r²SCAN+rVV10 predicts that C9H12N4O2S (C2/m, monoclinic) has an electrons per atom (filled shells, C 2p) of 2.5, a band centre from the valence band top (filled shells, C 2p) of -5.56 eV, an electrons per atom (filled shells, H 1s) of 0.6, a band centre from the valence band top (filled shells, H 1s) of -5.75 eV, an electrons per atom (filled shells, O 2p) of 4.4 and a band centre from the valence band top (filled shells, O 2p) of -4.23 eV. r2SCAN predicts that m-disilver dimolybdate has an electrons per atom (filled shells, Ag 4d) of 9.8, a band centre from the valence band top (filled shells, Ag 4d) of -1.58 eV, an electrons per atom (filled shells, Mo 4d) of 3.4, a band centre from the valence band top (filled shells, Mo 4d) of -5.07 eV, an electrons per atom (filled shells, O 2p) of 4.8 and a band centre from the valence band top (filled shells, O 2p) of -3.61 eV. r2SCAN gives BaAu2InGe (P4/nmm, tetragonal) an electrons per atom (filled shells, In 5p) of 2.3, a band centre from the Fermi level (filled shells, In 5p) of -2.84 eV, an electrons per atom (filled shells, Ge 4s) of 1.7, a band centre from the Fermi level (filled shells, Ge 4s) of -8.40 eV, an electrons per atom (filled shells, Ge 4p) of 3.3 and a band centre from the Fermi level (filled shells, Ge 4p) of -2.91 eV. r2SCAN predicts that V2MoB6 (P6/mmm, hexagonal) has an electrons per atom (filled shells, V 3d) of 3.9, a band centre from the Fermi level (filled shells, V 3d) of -3.34 eV, an electrons per atom (filled shells, Mo 4d) of 5.2, a band centre from the Fermi level (filled shells, Mo 4d) of -4.73 eV, an electrons per atom (filled shells, B 2p) of 2.5 and a band centre from the Fermi level (filled shells, B 2p) of -6.55 eV. r²SCAN+rVV10 gives Rb4GeSiTe6 (P1) an electrons per atom (filled shells, Rb 4p) of 6.0, a band centre from the valence band top (filled shells, Rb 4p) of -10.80 eV, an electrons per atom (filled shells, Ge 4s) of 1.4, a band centre from the valence band top (filled shells, Ge 4s) of -9.05 eV, an electrons per atom (filled shells, Ge 4p) of 2.5 and an electrons per atom (filled shells, Si 3p) of 2.5. r²SCAN+rVV10 predicts that C15H20N2O2 (C2, monoclinic) has an electrons per atom (filled shells, C 2p) of 2.8, a band centre from the valence band top (filled shells, C 2p) of -4.72 eV, an electrons per atom (filled shells, H 1s) of 0.6, a band centre from the valence band top (filled shells, H 1s) of -5.38 eV, an electrons per atom (filled shells, O 2p) of 4.9 and a band centre from the valence band top (filled shells, O 2p) of -3.73 eV. r2SCAN gives H-type lanthanum pyrosilicate an electrons per atom (filled shells, La 5d) of 1.1, a band centre from the valence band top (filled shells, La 5d) of -2.58 eV, an electrons per atom (filled shells, La 4f) of 0.2, a band centre from the valence band top (filled shells, La 4f) of -1.62 eV, an electrons per atom (filled shells, Si 3p) of 0.9 and a band centre from the valence band top (filled shells, Si 3p) of -3.79 eV. r2SCAN gives YbAs2O6 (P-31m, trigonal) an electrons per atom (filled shells, Yb 5d) of 0.8, a band centre from the Fermi level (filled shells, Yb 5d) of -7.11 eV, an electrons per atom (filled shells, Yb 4f) of 13.7, a band centre from the Fermi level (filled shells, Yb 4f) of -0.37 eV, an electrons per atom (filled shells, As 4s) of 0.8 and a band centre from the Fermi level (filled shells, As 4s) of -13.54 eV. r2SCAN gives AuGaSi (C2/m, monoclinic) an electrons per atom (filled shells, Au 5d) of 9.5, a band centre from the Fermi level (filled shells, Au 5d) of -5.70 eV, an electrons per atom (filled shells, Ga 4s) of 1.3, a band centre from the Fermi level (filled shells, Ga 4s) of -6.09 eV, an electrons per atom (filled shells, Ga 4p) of 2.1 and a band centre from the Fermi level (filled shells, Ga 4p) of -4.21 eV. r²SCAN+U predicts that BaLaCoO4 (P2_12_12_1, orthorhombic) has an electrons per atom (filled shells, Co 3d) of 6.9, a band centre from the valence band top (filled shells, Co 3d) of -4.38 eV, an electrons per atom (filled shells, O 2p) of 5.0 and a band centre from the valence band top (filled shells, O 2p) of -2.06 eV. r2SCAN gives SrOsO3 (Pnma, orthorhombic) an electrons per atom (filled shells, Os 5d) of 5.7, a band centre from the Fermi level (filled shells, Os 5d) of -4.20 eV, an electrons per atom (filled shells, O 2p) of 5.1 and a band centre from the Fermi level (filled shells, O 2p) of -5.26 eV. r²SCAN+rVV10 predicts that C17H14BrMnN2O4S (P-1) has an electrons per atom (filled shells, C 2p) of 2.6, a band centre from the valence band top (filled shells, C 2p) of -5.56 eV, an electrons per atom (filled shells, O 2p) of 4.3, a band centre from the valence band top (filled shells, O 2p) of -6.09 eV, an electrons per atom (filled shells, S 3p) of 3.9 and a band centre from the valence band top (filled shells, S 3p) of -2.86 eV. r²SCAN+rVV10 gives C8H12BGaIN4S2 (C2/m, monoclinic) an electrons per atom (filled shells, Ga 4s) of 1.1, a band centre from the valence band top (filled shells, Ga 4s) of -6.22 eV, an electrons per atom (filled shells, Ga 4p) of 1.6, a band centre from the valence band top (filled shells, Ga 4p) of -3.34 eV, an electrons per atom (filled shells, B 2p) of 2.1 and a band centre from the valence band top (filled shells, B 2p) of -3.64 eV. r²SCAN+rVV10 predicts that Na5USe5 (C2/m, monoclinic) has an electrons per atom (filled shells, U 6d) of 2.6, an electrons per atom (filled shells, U 5f) of 2.9, a band centre from the valence band top (filled shells, U 5f) of -0.59 eV, an electrons per atom (filled shells, Se 4p) of 4.8 and a band centre from the valence band top (filled shells, Se 4p) of -1.35 eV. r²SCAN+rVV10 gives C3H8BrNPd (P2_1/c, monoclinic) an electrons per atom (filled shells, C 2p) of 3.0, a band centre from the valence band top (filled shells, C 2p) of -4.47 eV, an electrons per atom (filled shells, Br 4p) of 5.6 and a band centre from the valence band top (filled shells, Br 4p) of -1.36 eV. r²SCAN+rVV10 predicts that K3TlPu2S6 (C2/m, monoclinic) has an electrons per atom (filled shells, K 3p) of 6.0, a band centre from the valence band top (filled shells, K 3p) of -13.51 eV, an electrons per atom (filled shells, Tl 6s) of 1.9, a band centre from the valence band top (filled shells, Tl 6s) of -3.51 eV, an electrons per atom (filled shells, Tl 6p) of 1.0 and an electrons per atom (filled shells, Pu 6d) of 2.4. r²SCAN+rVV10 gives C9H14N2O4Pt (P-1, triclinic) an electrons per atom (filled shells, C 2p) of 2.7, a band centre from the valence band top (filled shells, C 2p) of -5.38 eV, an electrons per atom (filled shells, O 2p) of 4.7 and a band centre from the valence band top (filled shells, O 2p) of -3.85 eV. r2SCAN gives Ba2MnZn2As2O2 (I4/mmm, tetragonal) an electrons per atom (filled shells, As 4s) of 1.8, a band centre from the Fermi level (filled shells, As 4s) of -11.78 eV, an electrons per atom (filled shells, As 4p) of 4.6, a band centre from the Fermi level (filled shells, As 4p) of -3.63 eV, an electrons per atom (filled shells, O 2p) of 5.2 and a band centre from the Fermi level (filled shells, O 2p) of -4.47 eV. r2SCAN gives Mo2Rh9Ir (P-1, triclinic) an electrons per atom (filled shells, Mo 4d) of 5.0, a band centre from the Fermi level (filled shells, Mo 4d) of -3.25 eV, an electrons per atom (filled shells, Rh 4d) of 8.2, a band centre from the Fermi level (filled shells, Rh 4d) of -3.08 eV, an electrons per atom (filled shells, Ir 5d) of 7.8 and a band centre from the Fermi level (filled shells, Ir 5d) of -3.65 eV. r2SCAN predicts that Mg4Cu3Au (P4/mmm, tetragonal) has an electrons per atom (filled shells, Cu 3d) of 9.9, a band centre from the Fermi level (filled shells, Cu 3d) of -3.12 eV, an electrons per atom (filled shells, Au 5d) of 9.8 and a band centre from the Fermi level (filled shells, Au 5d) of -5.37 eV. r²SCAN+rVV10 gives Y6SnTe5 (C2/m, monoclinic) an electrons per atom (filled shells, Y 4d) of 2.2, an electrons per atom (filled shells, Sn 5s) of 1.3, a band centre from the Fermi level (filled shells, Sn 5s) of -7.95 eV, an electrons per atom (filled shells, Sn 5p) of 3.3, a band centre from the Fermi level (filled shells, Sn 5p) of -2.22 eV and an electrons per atom (filled shells, Te 5s) of 1.6. r²SCAN+U gives CoSnO3 (cobalt metastannate) (R3c, rhombohedral) an electrons per atom (filled shells, Co 3d) of 7.2, a band centre from the valence band top (filled shells, Co 3d) of -2.51 eV, an electrons per atom (filled shells, Sn 5s) of 0.6, a band centre from the valence band top (filled shells, Sn 5s) of -7.22 eV, an electrons per atom (filled shells, Sn 5p) of 0.9 and a band centre from the valence band top (filled shells, Sn 5p) of -4.85 eV. r2SCAN predicts that CsHIF7 (P-1, triclinic) has an electrons per atom (filled shells, Cs 5p) of 6.0, a band centre from the valence band top (filled shells, Cs 5p) of -4.54 eV, an electrons per atom (filled shells, H 1s) of 0.3, a band centre from the valence band top (filled shells, H 1s) of -5.49 eV, an electrons per atom (filled shells, I 5p) of 1.8 and a band centre from the valence band top (filled shells, I 5p) of -6.10 eV. r2SCAN predicts that Pr3Ni4Ge4 (Immm, orthorhombic) has an electrons per atom (filled shells, Pr 5d) of 2.2, a band centre from the Fermi level (filled shells, Pr 5d) of -2.33 eV, an electrons per atom (filled shells, Ni 3d) of 8.9, a band centre from the Fermi level (filled shells, Ni 3d) of -1.92 eV, an electrons per atom (filled shells, Ge 4s) of 1.4 and a band centre from the Fermi level (filled shells, Ge 4s) of -8.75 eV.